| Compound | Symmetry | Theory | Absorption of a small sphere in water (400 to 700 nm) [μm²/μm³] | Absorption of a small sphere in water (700 to 1350 nm) [μm²/μm³] |
|---|---|---|---|---|
| Sr2Ag5Ga4 | #69 | r2SCAN meta-GGA | 22 | 4.5 |
| Ti3Pd4 | #148 | r2SCAN meta-GGA | 13 | 5.5 |
| HfZr9Zn2 | P4/mmm | r2SCAN meta-GGA | 15 | 3.6 |
| Sc3Zr3IrTe2 | #189 | r2SCAN meta-GGA | 17 | 5.4 |
| MgTi4InC2 | #187 | r2SCAN meta-GGA | 15 | 6.7 |
| ordered W0.5Mo0.5Cr | #225 | r2SCAN meta-GGA | 8.2 | 3.3 |
| Na3CmF8 | #139 | r2SCAN meta-GGA | 7.8 | 7.2 |
| Rh3Te8 | #148 | r2SCAN+rVV10 | 9.0 | 3.0 |